Calculated properties

We ran optB88-vdW on BiSbSe2Te (R3m) and found that its lowest Γ-point phonon frequency excluding acoustic modes (imaginary reported as negative) is 46.67 cm-1.
When Ti6CN5 (C2/m) is calculated with SevenNet-0 (machine-learned potential), the lowest Γ-point phonon frequency excluding acoustic modes (imaginary reported as negative) is 152.2 cm-1.
We ran PET-OMat-S (machine-learned potential) on CoCuSi2 (Pmc21) (remark: doubtful: it relaxed to a cell whose proportions differ from the given one's by over 8%) and found that its lowest Γ-point phonon frequency excluding acoustic modes (imaginary reported as negative) is 132.6 cm-1.
When CoPt2Ni3 (C2/m) is calculated with EAM (force field), the lowest Γ-point phonon frequency excluding acoustic modes (imaginary reported as negative) is 72.09 cm-1.